{"compound": "rutile TiO2", "space_group": "P42/mnm", "system": "(110) surface, 6.5 Å film", "experiment": "TiO2 (rutile, P42/mnm): electron affinity 4 eV (single crystal, derived from Au barrier height, assuming effective mass 9 m0, Au Schottky barrier)", "method": "LDA", "EA [eV]": 5.50}
{"compound": "Ga2TeS", "system": "sheet", "method": "PBEsol", "remark": "doubtful", "EA [eV]": 4.67}
{"compound": "GeSiP2", "space_group": "Cm", "system": "sheet, 2 layers", "method": "PBE+D3", "remark": "doubtful", "EA [eV]": 4.04}
{"compound": "Ga2PAs", "space_group": "P3m1", "system": "(11-20) surface, 5.9 Å film", "method": "PBE", "EA [eV]": 4.53}